crystal & case & method & remark & C-13 isotropic hyperfine constant (A_iso) on the maximum-spin atom, charge state -3 [MHz] \\
\hline
Si vacancy near the interface of SiO2 on the (0001) and (000-1) faces of 4H-SiC & in 4H-SiC at a depth of 6.4 Å from its C-face (000-1) interface with SiO2 (no. 2), 4 C in the site's first shell & HSE06 & one site in one model; this method missed its lab check & 125.7 \\